formula & symmetry & system & functional & remark & average transverse strain [%] \\
\hline
Al$_{4}$ZrTi$_{2}$O$_{12}$ & R$\bar{3}$ & +1.5% axial strain in the [11$\bar{2}$0] direction & r2SCAN & - & -0.434 \\
magnesium indium sulfide & P6$_{3}$mc & +0.5% axial strain in the [1$\bar{1}$00] direction & r²SCAN+D3(BJ) & - & -0.200 \\
LiAgCrO$_{4}$ & I$\bar{4}$ & +3.6% axial strain in the [001] direction & HSE06 & - & -1.651 \\
Zr$_{2}$NbSi$_{2}$ & P4/mbm & -1.2% axial strain in the [110] direction & r2SCAN & - & 0.322 \\
BiVCl$_{6}$ & R$\bar{3}$ & -1% axial strain in the [0001] direction & r2SCAN & - & 0.382 \\
TaCu$_{5}$ & P$\bar{6}$2m & +1% axial strain in the [0001] direction & r2SCAN & - & -0.209 \\
Mn2FePtPd2 & P4mm & +1.5% uniaxial strain along [110] & r2SCAN & not the ground state & -0.495 \\
Mn$_{3}$FeAl$_{4}$ & P4/mmm & -1.5% axial strain in the [001] direction & PBEsol & - & 0.584 \\